{"formula": "monoclinic hafnium oxide", "sg": "P2₁/c", "case": "P incorporated on the O sublattice (P_O), oxygen site having 4 hafnium neighbours, mean distance 2.20 Å, excess of spin-up over spin-down worth 0 μB at charge +3 and 1 μB at charge +2, charge +2 relaxed to a metastable form", "xc": "DD-r2SCAN", "remark": "it has rearranged away from the named sites; one charge is never the lowest (negative U); the carrier changes its orbital on the way; from an extrapolated curve; such barriers missed their lab check, and real ones can be far lower", "classical capture barrier from the configuration-coordinate curves (electron capture at charge +3) [eV]": 0.06}